{"compound": "MnP-type RhGe", "method": "DFT-r2SCAN", "density of states within about 0.2 eV of the Fermi level [states/eV per atom]": 0.454}
{"compound": "RuPtCuAl6", "space_group": "P4mm", "method": "DFT-r2SCAN", "density of states within about 0.2 eV of the Fermi level [states/eV per atom]": 0.367}